{"compound": "Pb₂HfRuO₆", "space_group": "I4/m", "system": "(110)-plane biaxial strain: +1.2%", "method": "CHGNet 0.3.0 (machine-learned potential)", "strain-induced change in total energy [meV/atom]": 2.718, "average in-plane normal stress (+ tensile, − compressive) [GPa]": 2.816}
{"compound": "cubic strontium disilicide", "system": "(001)-plane biaxial strain: +1.5%", "method": "DFT (PBEsol)", "strain-induced change in total energy [meV/atom]": 2.309, "average in-plane normal stress (+ tensile, − compressive) [GPa]": 1.170}